Computed values

W2CuRh (Pmm2) / GGA-PBEsol / lowest q = 0 optical phonon frequency ν_opt (minus sign if imaginary): 71.65 cm^-1 / electron-phonon coupling constant λ: 0.524 / mean free path of electrons at room temperature: 4.746 nm
Pb7Ge9 (P3m1) / r²SCAN / lowest q = 0 optical phonon frequency ν_opt (minus sign if imaginary): 13.53 cm^-1
Rh₂Cu₃ (I4/mmm, no. 139) / r²SCAN / lowest q = 0 optical phonon frequency ν_opt (minus sign if imaginary): 95.99 cm^-1
MgCd₃S₄ (R3m, no. 160), (101̄0) biaxial strain, ε = -1.5% / HSE / lowest q = 0 optical phonon frequency ν_opt (minus sign if imaginary): 34.65 cm^-1
FrLiHgTeSe (C222₁, no. 20) / GGA-PBEsol / lowest q = 0 optical phonon frequency ν_opt (minus sign if imaginary): 26.99 cm^-1
Hg₅S₃SeTe (R3m, no. 160), lattice parameters set to Cd₅S₃SeTe values / r²SCAN / lowest q = 0 optical phonon frequency ν_opt (minus sign if imaginary): 11.24 cm^-1
LiIrSe₂ (P3̄m1, no. 164) / r2SCAN+D3(BJ)-ATM / lowest q = 0 optical phonon frequency ν_opt (minus sign if imaginary): 186.3 cm^-1
FeAsTe (P2₁/c, no. 14) / r²SCAN / lowest q = 0 optical phonon frequency ν_opt (minus sign if imaginary): 102.7 cm^-1
GaBrI₂ (P1̄, no. 2) / rVV10 / lowest q = 0 optical phonon frequency ν_opt (minus sign if imaginary): 24.84 cm^-1
vanadium disulfide (P6₃mc, no. 186) / r2SCAN+D3(BJ) (remark: not the ground state; doubtful) / lowest q = 0 optical phonon frequency ν_opt (minus sign if imaginary): 32.81 cm^-1
hafnium monosulfide (I4₁md, no. 109), (001) biaxial strain, ε = -3% / r²SCAN / lowest q = 0 optical phonon frequency ν_opt (minus sign if imaginary): 128.7 cm^-1
FeO₄ (I4̄2m, no. 121), pressure: 6 GPa / r2SCAN+D3(BJ) / lowest q = 0 optical phonon frequency ν_opt (minus sign if imaginary): 135.1 cm^-1